Compound; Space group; Case; Functional; Remark; Result
Pb2ZrTiO6; R3m; Sb_Ti center; DD-RSH-CAM; this method missed its lab check; "trap level Et − Ev (+/0) 3.22 eV; trap depth Ec − Et (+/0) 1.17 eV"
initially bare Al(111), after adsorbing 1.2 N per nm²; -; reaction 1/2 N2(g) → N(surface), 0.83 nm² cell; RPBE//r2SCAN+rVV10; "r2SCAN+rVV10 missed its lab check; a rebuilt layer, which a real surface needn't reach"; mean differential reaction energy over the range from zero to this coverage -0.58 eV
amorphous InGaZnO4 with 6.9 OH/nm²; -; "reaction O-AlEt2* + H2O → O-AlEt(OH)* + C2H6 (co-reactant's ligand exchange; following O-H* + AlEt3 → O-AlEt2* + C2H6; the grafted Al is bonded to one O and one OH of the surface), surface supercell of 1.16 nm²"; transition-state theory on r2SCAN+rVV10; "this method missed its lab check on barriers; one patch of a glass that a learned potential made; the reference surface relaxed to a lower form"; "log₁₀ of the first-order rate constant for reaction from the adsorbed state, in s⁻¹, at 300 °C 6.9; log₁₀ of the first-order rate constant for reaction from the adsorbed state, in s⁻¹, at 400 °C 7.7"
borophosphosilicate glass with a 3:2:14 molar ratio of boron to phosphorus to silicon (model composition Si28B6P4O75); -; one CO2 molecule, at the diffusion bottleneck of one supercell, ring containing 8 Si, 1 B, 2 P and 11 O, centred 1.85 Å from the nearest atom of the undistorted network, closest approach C···O 2.52 Å; r2SCAN on r2SCAN+rVV10 geometries; "not checked against measurements; the glass is a bond-switching model"; "bottleneck energy of the easiest permeation path through the glass, relative to the permeant in vacuum 0.68 eV; activation energy for diffusion, from the most stable site to the top of the easiest path through the glass 0.74 eV"
2D NbOCl2 (monolayer, NbOI2 prototype); -; at +1% biaxial strain, in a form with the cell's two metals shifted opposite ways, on the polar form's lattice; DFT (PBEsol); not checked against measurements; ΔE relative to the polar phase 11.42 meV per 8-atom cell
Ta-site Re in amorphous Ta4N5; -; averaged over sites; DFT (r2SCAN); "not checked against measurements; a learned potential made the glass"; energy of substitution with Re and Ta chemical potentials taken from the bulk elements 2.55 eV
otherwise H-covered 4H-SiC(000-1) with bilayer steps; -; "reaction SiH2(g) → SiH2* (addition to dangling bonds; the Si atom bridges the two sites) at two neighbouring atoms of a step's edge (bare Si and bare Si), 2.62 nm² cell"; r2SCAN+rVV10; "this method missed its lab check on barriers; a spin crossing wasn't calculated; a structure isn't fully relaxed; its electronic state is in doubt; the saddle may be that of another motion"; apparent barrier referenced to separated reactants -2.75 eV
Si replacing Al at the coincidence interface between Al3Sc(111) and Ru(0001); -; substituting on the most open Al site, one solute atom per 0.87 nm², matched at 3:13 surface cells, rotated by 16.1°, Ru strained by 2.7% and 2.7%; DFT (r2SCAN); "not checked against measurements; an idealized interface, with no sites tried inside the Ru"; impurity segregation energy with respect to a substitutional lattice site in bulk Al3Sc (negative if bound) -0.16 eV